compound & case & theory & remark & stable charge with the Fermi level at the VBM of amorphous InGaZnO4 [e] & stable charge with the Fermi level at the CBM of amorphous InGaZnO4 [e] \\
\hline
C-for-O substitution near the interface of a-SiO$_{2}$ capping a-InGaZnO$_{4}$ (model 2) & 3.4 Å into the amorphous InGaZnO4 from interface 2 & HSE06 & one site in one model; shallow levels aren't counted; includes a wider rearrangement of the stack; its depth differs with its charge & 6 & 4 \\
near-interface N_O plus H in an a-Al$_{2}$O$_{3}$/a-InGaZnO$_{4}$ stack & 6.6 Å into the amorphous InGaZnO4 from interface 2 & HISS & one site in one model; shallow levels aren't counted; the passivant doesn't stay bonded at the defect; includes a wider rearrangement of the stack; a more oxidized form may be more stable; its depth differs with its charge & 6 & 0.00 \\
oxygen vacancy with 2 incorporated hydrogen atoms near the interface of amorphous HfO$_{2}$ on amorphous InGaZnO$_{4}$ & 2.0 Å into the amorphous InGaZnO4 from interface 2 & HISS & one site in one model; shallow levels aren't counted; the passivant doesn't stay bonded at the defect & 4 & 2 \\